Nb4V2C3 [P31m, #157] by SevenNet-l3i5 (machine-learned potential) → C44 64.63 GPa, ν_VRH 0.335, longitudinal acoustic velocity (polycrystalline average) 6.301 km s⁻¹, S-wave velocity of the polycrystalline material 3.142 km s⁻¹, elastic-constant Debye temperature TD 442.4 K
MgCd4SeTe4 [Imm2, #44] by HSE06 → a 4.570 angstrom, unit cell dimension b 4.575 angstrom, lattice constant c 32.06 angstrom, crystallographic density Dx 5.268 g/cc, ⟨dNN⟩ 2.773 angstrom
Pd2In3 [P-3m1] by rVV10 → density of states within about 0.2 eV of the Fermi energy 0.338 states/eV per atom
Ni2AuZn3 [P4/mmm, #123], at the lattice parameters of Ni2AuCu3 by rSCAN (remark: doubtful) → density of states within about 0.2 eV of the Fermi energy 0.400 states/eV per atom